DFT results

crystal & space group & system & functional & remark & result \\
\hline
Be$_{2}$LiNaP$_{2}$ & No. 164 & neutral point defect v$_\text{Li}$, 54-atom supercell & hybrid DFT (HSE06) & doubtful: the k-mesh, or the interpolation on it, may be too coarse & computed widest gap near the Fermi level 2.231 eV \\
TaInMn$_{2}$O$_{6}$ & No. 146 & - & GW (G₀W₀@r²SCAN) & - & computed widest gap near the Fermi level 3.438 eV; computed gap between filled and empty levels 3.438 eV \\
Re$_{2}$NiO$_{8}$ & No. 164 & - & hybrid DFT (HSE06) & - & computed widest gap near the Fermi level 4.928 eV; computed gap between filled and empty levels 4.928 eV; largest spin moment on one atom 1.764 μB \\
Sb$_{3}$GaSe$_{6}$ & No. 36 & point defect As$_\text{Se}$ (site 1 of 4), 1-in-24 replacement & HSE06+D3(BJ) & - & computed widest gap near the Fermi level 0.933 eV; computed gap between filled and empty levels 0.000 eV \\